DFT results

Within MACE-MPA-0 (machine-learned potential), O3SbSr (C2/m, #12) is found to have a ΔEf of -2.2 eV/atom. B6NbSc2 (P6/mmm, #191) was studied in LDA (remark: doubtful: it includes the strain energy of another functional's geometry), where its ΔEf equals -1.0 eV/atom.